compound, space group, case, functional, remark, "E_seg per Bi atom (bulk → relaxed cleavage surface, negative values weaken cohesion) [eV]", "relaxed (W_sep − W_sep,pure)/W_sep,pure [%]", relaxed cleavage energy (sum over both faces) [J m-2]
AlN, "P63mc, #186", "(10-10) cleavage through a layer of substitutional Bi on N sites, wurtzite, 1.62 Bi atoms/nm² (1 per 4 primitive surface cells), charge-neutral supercell, cleaved across an interlayer spacing of 1.79 Å, both faces terminated by Al and N", r2SCAN, not checked against measurements; may depend on the slab's thickness, -7.93, -42.4, 2.79